Computed values

Compound  Symmetry  Theory  Remark  Harmonic mean of the directional hole effective masses [m_0]
Lu2S2Se  Immm, No. 71  optB88-vdW  doubtful  0.372
CuAlF6  R-3, No. 148  HISS  doubtful  3.681
Zn5S3TeSe  P1  SOGGA11  -  0.365
Zn6SSe2Te3  P3m1, No. 156  GLLB-SC  -  0.295